Calculated properties

We ran G0W0@ωB97X-D3(BJ)//ωB97X-D3(BJ) on gaseous AsH2(OiPr) (name: isopropoxyarsine) (remark: not checked against measurements) and found that its binding energy of occupied level 12 (counted from the highest, with levels of like energy grouped) is 20.5 eV, its binding energy of occupied level 13 (counted from the highest, with levels of like energy grouped) is 22.6 eV, its binding energy of occupied level 14 (counted from the highest, with levels of like energy grouped) is 24.7 eV and its binding energy of occupied level 15 (counted from the highest, with levels of like energy grouped) is 30.7 eV.